| crystal | system | method | remark | quadrupole coupling C_Q of ¹¹⁵In [MHz] |
|---|---|---|---|---|
| a-InGaZnO4 (cooling rate 270 K/ps) | In atom (bonded to 5 O at 2.09 to 2.17 Å), defect-free quenched configuration #5 | LAK on r2SCAN geometries | such values missed their lab check, which had only other elements; a learned potential made the glass | 235 |